Calculated properties

DFT-r2SCAN gives Hf<sub>2</sub>GaC in R-3m, no. 166 a ρ of 11.25 g/cc, a cohesive energy of 6.56 eV atom⁻¹ and a D(E<sub>F</sub>) of 0.394 per eV per atom. r²SCAN+D4 gives trigonal Ge<sub>2</sub>Sb<sub>2</sub>Te<sub>5</sub> a ρ of 6.17 g/cc, a formation energy with respect to competing phases of 30 meV/atom and a D(E<sub>F</sub>) of 0.05 per eV per atom. Experiment gives it a density of 6.35 g/cm³ (trigonal, single crystal, X-ray density). DFT-r2SCAN predicts that Li<sub>4</sub>B<sub>4</sub>C<sub>4</sub>H in Cm, no. 8 has a ρ of 2.10 g/cc and a cohesive energy of 5.24 eV atom⁻¹. DFT-r2SCAN gives W<sub>9</sub>As in P4/nmm, no. 129 a ρ of 17.53 g/cc, a formation energy with respect to competing phases of 49 meV/atom, a cohesive energy of 7.43 eV atom⁻¹ and a D(E<sub>F</sub>) of 0.46 per eV per atom. DFT-r2SCAN predicts that Li<sub>16</sub>Zn<sub>8</sub>Ge<sub>8</sub>O<sub>31</sub>(O<sub>2</sub>) in P1, no. 1 has a ρ of 4.12 g/cc, a formation energy with respect to competing phases of 32 meV/atom and a cohesive energy of 4.47 eV atom⁻¹. DFT-r2SCAN gives V<sub>4</sub>Si<sub>4</sub>As<sub>3</sub>Te in P4mm, no. 99 a ρ of 6.20 g/cc, a cohesive energy of 4.39 eV atom⁻¹ and a D(E<sub>F</sub>) of 0.28 per eV per atom. DFT-r2SCAN predicts that Y<sub>2</sub>AlCr<sub>2</sub>F<sub>15</sub> in R-3, no. 148 has a ρ of 3.61 g/cc, a formation energy with respect to competing phases of 39 meV/atom and a cohesive energy of 5.37 eV atom⁻¹. r²SCAN+rVV10 predicts that K2GaAlTe4 in I-42m has a ρ of 4.48 g/cc, a formation energy with respect to competing phases of 1 meV/atom and a cohesive energy of 3.21 eV atom⁻¹. DFT-r2SCAN predicts that NiVO<sub>3</sub> in P-1, no. 2 has a ρ of 5.42 g/cc and a formation energy with respect to competing phases of 21 meV/atom. DFT-r2SCAN predicts that LiFe<sub>6</sub>Ge<sub>6</sub> in Immm, no. 71 has a ρ of 7.30 g/cc, a cohesive energy of 4.16 eV atom⁻¹ and a D(E<sub>F</sub>) of 0.357 per eV per atom. Experiment gives LiFe6Ge6 (hexagonal, P6/mmm) a density of 7.21 g/cm³ (directly measured, not X-ray density). DFT-r2SCAN predicts that NdBN<sub>3</sub>H<sub>3</sub> in P6<sub>3</sub>/m, no. 176 has a ρ of 3.84 g/cc and a formation energy with respect to competing phases of 25 meV/atom. DFT-r2SCAN predicts that Zr<sub>4</sub>SnB<sub>2</sub>N<sub>2</sub> in P-6m2, no. 187 has a ρ of 7.16 g/cc, a formation energy with respect to competing phases of 87 meV/atom, a cohesive energy of 6.58 eV atom⁻¹ and a D(E<sub>F</sub>) of 0.53 per eV per atom. DFT-r2SCAN predicts that TlSc<sub>3</sub>O<sub>6</sub> in Ia-3, no. 206 has a ρ of 5.72 g/cc, a formation energy with respect to competing phases of 45 meV/atom and a cohesive energy of 6.16 eV atom⁻¹. r²SCAN+rVV10 predicts that InGe<sub>4</sub>SbTe<sub>6</sub> in P-3m1, no. 164 has a ρ of 6.36 g/cc, a formation energy with respect to competing phases of 81 meV/atom, a cohesive energy of 3.13 eV atom⁻¹ and a D(E<sub>F</sub>) of 0.07 per eV per atom. r²SCAN+rVV10 gives CuCd<sub>2</sub>InSe<sub>4</sub> in I-42m, no. 121 a ρ of 5.69 g/cc, a formation energy with respect to competing phases of 8 meV/atom and a cohesive energy of 3.15 eV atom⁻¹. DFT-r2SCAN gives ThW<sub>6</sub>S<sub>8</sub> in R-3, no. 148 a ρ of 9.58 g/cc, a formation energy with respect to competing phases of 147 meV/atom and a cohesive energy of 6.02 eV atom⁻¹. DFT-r2SCAN predicts that MgSnAs<sub>2</sub> in P-4m2, no. 115 has a ρ of 4.42 g/cc, a formation energy with respect to competing phases of 20 meV/atom and a cohesive energy of 3.07 eV atom⁻¹. r²SCAN+rVV10 predicts that CsAuSiS<sub>3</sub> in C2/m, no. 12 has a ρ of 4.49 g/cc and a cohesive energy of 4.03 eV atom⁻¹. B3LYP predicts that ordered Sr<sub>0.9375</sub>Ca<sub>0.0625</sub>Cu<sub>2</sub>O<sub>2</sub> in C2, no. 5 has a ρ of 5.26 g/cc. DFT-r2SCAN gives VGeSi in P3212 a ρ of 6.24 g/cc, a formation energy with respect to competing phases of 109 meV/atom, a cohesive energy of 4.67 eV atom⁻¹ and a D(E<sub>F</sub>) of 0.44 per eV per atom. r²SCAN+rVV10 gives PaOF3 in R-3c a ρ of 8.15 g/cc, a formation energy with respect to competing phases of 15 meV/atom and a cohesive energy of 6.49 eV atom⁻¹. r²SCAN+rVV10 predicts that NaSn<sub>2</sub>As<sub>3</sub> in Cmc2<sub>1</sub>, no. 36 has a ρ of 4.67 g/cc, a formation energy with respect to competing phases of 100 meV/atom and a cohesive energy of 3.05 eV atom⁻¹. DFT-r2SCAN gives Li<sub>4</sub>Ca<sub>4</sub>Si<sub>2</sub>S<sub>5</sub> in P-3m1, no. 164 a ρ of 2.26 g/cc, a formation energy with respect to competing phases of 14 meV/atom and a cohesive energy of 4.25 eV atom⁻¹. DFT-r2SCAN predicts that Gd<sub>7</sub>Cu<sub>16</sub>ZnO<sub>32</sub> in P2, no. 3 has a ρ of 7.30 g/cc, a formation energy with respect to competing phases of 17 meV/atom, a cohesive energy of 5.00 eV atom⁻¹ and a D(E<sub>F</sub>) of 0.16 per eV per atom. r²SCAN+rVV10 predicts that 2H-MoS<sub>2</sub> has a ρ of 4.90 g/cc, a formation energy with respect to competing phases of -258 meV/atom and a cohesive energy of 5.04 eV atom⁻¹. Experimentally, MoS2 (P63/mmc) has a density of 5.06 g/cm³ (molybdenite) and a cohesive energy of 5.13 eV per atom (heats of formation). r²SCAN+rVV10 gives GaSnS3Cl in R-3 a ρ of 3.51 g/cc, a formation energy with respect to competing phases of 81 meV/atom and a cohesive energy of 3.54 eV atom⁻¹. DFT-r2SCAN predicts that YScCu4 in F-43m has a ρ of 6.79 g/cc, a formation energy with respect to competing phases of 78 meV/atom, a cohesive energy of 4.12 eV atom⁻¹ and a D(E<sub>F</sub>) of 0.83 per eV per atom. DFT-r2SCAN gives Ag<sub>15</sub>AuHg<sub>3</sub>In<sub>5</sub> in P-3m1, no. 164 a ρ of 10.97 g/cc, a formation energy with respect to competing phases of 48 meV/atom, a cohesive energy of 2.51 eV atom⁻¹ and a D(E<sub>F</sub>) of 0.29 per eV per atom. DFT-r2SCAN predicts that NdOsGeSi<sub>2</sub> in I4mm, no. 107 has a ρ of 8.33 g/cc, a formation energy with respect to competing phases of 74 meV/atom and a D(E<sub>F</sub>) of 0.35 per eV per atom. r²SCAN+rVV10 gives Hg11TcTe4S8 in P1 a ρ of 7.55 g/cc, a formation energy with respect to competing phases of 155 meV/atom, a cohesive energy of 2.17 eV atom⁻¹ and a D(E<sub>F</sub>) of 0.02 per eV per atom. DFT-r2SCAN predicts that Zr<sub>2</sub>InCSb in P3m1, no. 156 has a ρ of 6.50 g/cc, a formation energy with respect to competing phases of 177 meV/atom, a cohesive energy of 5.36 eV atom⁻¹ and a D(E<sub>F</sub>) of 0.25 per eV per atom. DFT-r2SCAN gives MnCo<sub>10</sub>Ga<sub>9</sub> in I4/m, no. 87 a ρ of 9.04 g/cc, a formation energy with respect to competing phases of 5 meV/atom, a cohesive energy of 4.00 eV atom⁻¹ and a D(E<sub>F</sub>) of 0.34 per eV per atom.